Calculated properties

compound & case & theory & remark & result \\
\hline
clean W(110) surface & reaction Mo(NMe2)4 → C8H23MoN4* + H* (by C-H scission; Mo(NMe2)4 = tetrakis(dimethylamido)molybdenum) at a full inhibitor layer of butanethiol (bound by BuSH → C4H9S* + ½ H2; 6.1 per nm²), 1.48 nm² supercell, gas pressure 10 Pa & transition-state theory on rev-vdW-DF2//r2SCAN+rVV10 & not checked against measurements; from a constrained structure, not a true saddle; with estimated vibrations & Arrhenius activation energy of the reaction from the adsorbed state (250 °C) 7.70 eV; log10 of the rate constant of the reaction from the adsorbed state in s⁻¹ (250 °C) -65.6; log10 of the reaction probability per collision (250 °C) -81.5 \\
clean TiN(100) & reaction C2H5S* → C2H4 + S* + H* at a full inhibitor layer of ethanethiol (bound by EtSH → C2H5S* + ½ H2; 5.0 per nm²), 1.78 nm² supercell & transition-state theory on rev-vdW-DF2//r2SCAN+rVV10 & r2SCAN+rVV10 missed its lab check on layers' densities and losses; the loss may only thin the layer; with estimated vibrations & log10 of the net rate per site in s⁻¹, ignoring competing reactions (150 °C) -13.2; log10 of the net rate per site in s⁻¹, ignoring competing reactions (250 °C) -8.1; log10 of the net rate per site in s⁻¹, ignoring competing reactions (350 °C) -4.7; log10 of the net rate per site in s⁻¹, ignoring competing reactions (450 °C) -2.2 \\